Computed values

| crystal | symmetry | case | functional | average outward movement of the atoms coordinating the defect site [Å] | largest host-atom relaxation distance [Å] |
|---|---|---|---|---|---|
| ordered Ge₀.₁₂₅Si₀.₈₇₅ | Amm2 | neutral Si monovacancy (site 3 of 5), 32 atoms per supercell | DFT (PBE) | -0.583 | 2.136 |
| ordered W₀.₅Mo₀.₅STe | P3m1 | neutral Mo antisite on the W site (next to 6 Te), 36 atoms per supercell | rev-vdW-DF2 | -0.008 | 0.009 |
| LiBaF₃ | Pm-3m | neutral F monovacancy, 40 atoms per supercell | DFT (r2SCAN) | 0.068 | 0.068 |
| K₄HgP₂ | R-3m | neutral P antisite on the Hg site, 28 atoms per supercell | DFT (PBE) | -0.489 | 0.912 |
| ordered In₀.₈Ga₀.₂As₀.₈Sb₀.₂ | Cm | neutral Ga antisite on the In site (site 1 of 4), 30 atoms per supercell | DFT (PBEsol) | -0.133 | 0.153 |
| beta-LiPb | - | neutral Pb monovacancy, 32 atoms per supercell | DFT (r2SCAN) | -0.155 | 0.155 |
| LaTiGe₂ | Cmcm | neutral Ge monovacancy (5-fold site), 32 atoms per supercell | DFT (PBEsol) | -0.095 | 0.226 |
| Cd2Zn3S5 | Cm | neutral S-on-Cd antisite (site 1 of 2), 30-atom cell | DFT (PBE) | -0.036 | 0.355 |
| ordered Hf₀.₆Ti₀.₄Se₁.₂Te₀.₈ | P3m1 | neutral Hf monovacancy (site 2 of 3), 45 atoms per supercell | PBE+D3(BJ) | -0.061 | 0.223 |
| TaMoS₂Se₂ | P3m1 | neutral Ta monovacancy, 24 atoms per supercell | PBE+D3(BJ) | 0.020 | 0.149 |
| LiAuI4 | P21/c | neutral I vacancy (2-fold site), 24-atom cell | PBE+D3(BJ) | 0.195 | 0.317 |
| SnHfO₄ | Cmmm | neutral Hf monovacancy, 24 atoms per supercell | DFT (PBEsol) | 0.145 | 0.169 |